DFT results

| Compound | Space group | Case | Functional | Result |
|---|---|---|---|---|
| indium gallium aluminum arsenide InGaAl4As6 | No. 6 | zinc substitutional on aluminum (Zn_Al) (site 2 of 4), site fraction 1/16 | r²SCAN | lattice constant a 7.046 Å; lattice constant b 4.048 Å; lattice constant c 9.958 Å; mean distance from the doped site to its 4 nearest neighbours 2.461 Å; change in volume per atom -0.164 % |
| Ba2Pt3PdGa4 | C222 | Ge substituting for Ga (site 3 of 3), 1 in 12 | PBEsol | lattice constant a 6.272 Å; lattice constant b 6.369 Å; lattice constant c 10.23 Å; mean distance from the doped site to its 5 nearest neighbours 2.532 Å; change in volume per atom -0.022 % |
| Al2B3N5 | No. 119 | gallium substitutional on boron (Ga_B) (site 2 of 2), 16.7% Ga doping | HSE06 | lattice constant a 2.809 Å; lattice constant c 20.32 Å; mean distance from the doped site to its 4 nearest neighbours 1.870 Å; change in volume per atom 7.078 % |
| Hf-V-Ga compound HfVGa | No. 139 | manganese substitutional on vanadium (Mn_V), site fraction 1/10 | r²SCAN | lattice constant a 3.689 Å; lattice constant c 14.59 Å; mean distance from the doped site to its 8 nearest neighbours 2.552 Å; change in volume per atom -0.808 % |